Compound	Space group	Case	Method	Remark	Result
bixbyite In₂O₃	Ia3̄	interstitial nitrogen atom, charge +1, spin 1, about C1 symmetry, nucleus: In with 5 O at 2.07 to 2.22 Å and 1 N at 2.42 Å, 2.42 Å from the atom with the most spin	HSE06 hybrid DFT	-	quadrupole coupling eQVzz/h of ¹¹⁵In 138 MHz; field-gradient asymmetry η 0.68; net spin on the atom (in its Voronoi cell) 0.019 electrons; net s spin on the atom (in its PAW sphere) 0.002 electrons; net p spin on the atom (in its PAW sphere) 0.007 electrons; net d spin on the atom (in its PAW sphere) 0.010 electrons
Ga1 In1 O4 Zn1	P2/m	selenium-on-oxygen substitution, Ga and Zn ordered in rows, charge +3, spin 1/2, on the O site with 1 Ga and 3 In at a mean 2.15 Å, about C1 symmetry, nucleus: In with 6 O at 2.15 to 2.27 Å, 3.2 Å from the atom with the most spin	DD-PBE0 on HSE06 geometries	this charge is never the stable one	quadrupole coupling eQVzz/h of ¹¹⁵In 196 MHz; net spin on the atom (in its Voronoi cell) -0.003 electrons